| compound | case | theory | remark | result |
|---|---|---|---|---|
| bare Ir(111) | ordered monolayer of the thiol C2H6S (R-SH → RS* + ½ H2, R = ethyl), 5.24 molecules per nm², 1 per cell | r2SCAN+rVV10 on rev-vdW-DF2 geometries | this kind of calculation missed its lab check; such changes were mostly too negative | work function shift ΔΦ on coating -2.26 eV |
| surface reaction Zr(C₂H₅)I₃* → ZrI₃* + C₂H₅* over Al-terminated D0_23-ZrAl₃(110) | - | harmonic transition-state theory on r2SCAN+rVV10//rev-vdW-DF2 | the same calculation in rev-vdW-DF2 missed its lab check on barriers | lg(k_fwd/s⁻¹) at 200 °C 5.6; lg(k_fwd/s⁻¹) at 300 °C 6.9; lg(k_fwd/s⁻¹) at 400 °C 7.9; log10 of the reverse rate constant in s⁻¹ at 300 °C, per site at unit coverages 8.3 |
| Si–N bond cleavage in the silicon nitride cluster model Si(NH₂)₂(OH)-N(SiH₃)₂ by HF with H₃PO₄ in aqueous solution | 3 further explicit waters, etchant at 1 mol/L, its parts already together, associative path | ωB97M-V/SMD//B3LYP-D4 | this method missed its lab check; probably overstates the barrier, as another protonated group would leave first; ωB97M-V's Si-N barriers are far below those from measured etch rates | maximum Gibbs energy rise from the reactants or any minimum to a later transition state at 25 °C 45.4 kJ/mol; log10 of the reaction rate per bond in 1/s from the Eyring equation at 25 °C with the preassociated etchant complex at 1 M 4.8 |
| corundum (Al₂O₃) | complex formed by a hafnium atom occupying an aluminum lattice site and a nitrogen atom occupying an oxygen lattice site, charge -1, spin 1/2, about C1 symmetry, nucleus: N with 3 Al at 1.82 to 1.92 Å and 1 Hf at 2.05 Å, part of the defect, 2.05 Å from the atom with the most spin | r2SCAN on HSE06 geometries | - | quadrupolar coupling constant CQ for nitrogen-14 -1.28 MHz; N↑ − N↓ in the atom's Voronoi cell 0.001 electrons |
| In-Ga-Zn oxide (amorphous, 3:1:2 metal atomic ratio) | Zn atom (bonded to 5 O; to 4 O without the defect; 2.51 Å from the defect) at interstitial H (charge -1; as a hydroxyl; nearest metals Zn at 2.4 Å, Zn at 2.5 Å, Ga at 2.9 Å, Ga at 3.2 Å and In at 3.3 Å) | LAK on r2SCAN geometries | such values missed their lab check; a learned potential made the glass; it may ionize in a larger cell; metals trap two of the electrons, and in HSE06 such forms are almost never as stable as charge +1; includes a lasting rearrangement of the glass | C_Q (e²qQ/h) of ⁶⁷Zn 25.8 MHz |
| uncovered, distorted (100) face of TaN in its cubic phase | C atom (bonded to H and 2 C, and to Ta of the surface) of intact adsorbed Pt(MeCp)Me3, coverage 0.65 per nm² | RPBE ΔSCF on r2SCAN+rVV10 geometries | not checked against measurements; the thin slab distorts; the surface is metastable, as it has a lower form; partly dissociated, with a bond stretched by over 18%; the slab is probably too thin, so it may be 0.4 eV off | core-level C 1s binding-energy shift (relative to C bonded to H, 2 C and Pt in gaseous Pt(MeCp)Me3, 1.41, 1.43 and 2.33 Å from its heavy neighbours, after adding the adsorbate-free surface's work function) -2.87 eV |
| a-InGaZnO₄, bare surface | band of the antisymmetric deformation of CH3 bonded to Al (2 modes per cell) at the reacting site after the step AlMe2* → AlMe* + Me* (earlier: AlMe3 monomer dissociates at its bond to Me), 1.2 nm² cell | r2SCAN+rVV10 | such values missed their lab check in r2SCAN+rVV10; one small patch, and a learned potential made the glass; the product may have lower forms | harmonic vibrational frequency of the band's lowest mode 1436 cm⁻¹; position of the band's highest-lying mode in the harmonic approximation 1449 cm⁻¹ |
| F/Al(110) at a coverage of 26.7 atoms/nm² | recoil ejection of F from the surface, kick along the outward normal to the F atom, which has 2 F-Al bonds to the surface and is outermost, 0.90 nm² cell at 0 K | r2SCAN molecular dynamics | this method missed its lab check on differences between elements' cohesive energies; the fragment may still share charge with the slab where its flight was stopped | threshold energy for recoil ejection 9.02 eV; threshold recoil energy / frozen-atom removal energy 1.15 |